Simulation summary

formula  symmetry  system  functional  remark  result  experimental value
TiIrO4  Cmmm  -  CHGNet 0.3.0 (machine-learned potential)  -  average volume per atom 11.0 Å^3/atom  -
Sn3GeSi2N8  Pm  neutral antisite Si on the Sn sublattice (Si_Sn) (site 2 of 3), cell size N_atoms = 28  HSE06@PBE  -  calculated widest band gap in the vicinity of the Fermi level 2.746 eV; calculated energy of the lowest unoccupied state relative to the highest occupied state 2.746 eV  -
LaPd2Ge2  Fmmm  Al dopant on a Ge site (Al_Ge), +1.6% biaxial strain in the (110) plane (indexed on the ordered cell), 25% Al doping  RPBE  -  N(E) within ~0.4 eV of E_F 0.645 states/eV per atom  -
SnSi3Ge4  P-43m  Al dopant on a Sn site (Al_Sn), site fraction 1/4  PBEsol  doubtful  substitutional energy 0.01 eV  -
α-Li3N(11-20)  -  12.6 Å thick layer  PBEsol  -  ionization energy 3.66 eV  -
AlB2  P6/mmm  -  PET-MAD-S 1.6 (machine-learned potential)  -  formation energy from the elements -0.04 eV per atom  formation enthalpy -67 kJ/mol (hexagonal)
TiNbAl6  C2/m  -  PBE  -  N(E) within ~0.4 eV of E_F 0.324 states/eV per atom  -
K4HfCS6(010)  Imm2  17.0 Å thick layer  r2SCAN  -  EA 2.83 eV  -
In3GaTe2Se2  P3m1  Ge dopant on an In site (Ge_In) (next to 1 In and 3 Te), site fraction 1/12  r2SCAN+D3(BJ)  -  substitutional energy 1.46 eV  -
As2Se3  C2/m  sheet, 2 monolayers  HSE06@PBE  -  calculated E_g^dir 1.262 eV  bulk As2Se3 (phase not stated): smallest direct gap 2.2 eV (single crystal, optical absorption and photoconduction)
LiHg3  P6_3/mmc  Cu dopant on a Li site (Cu_Li), +1.2% (0001) epitaxial strain, dopant fraction 1/6  PET-OMAD-S (machine-learned potential)  -  substitutional energy 1.70 eV  -
ZrGe3O8  Immm  Bi dopant on a Ge site (Bi_Ge) (site 2 of 2), site fraction 1/6  r2SCAN  -  a 6.169 angstrom; unit cell dimension b 6.496 angstrom; lattice parameter c 6.576 angstrom; mean dopant-site bond length (CN = 6) 2.156 angstrom; relative change in volume per atom 6.728 %  -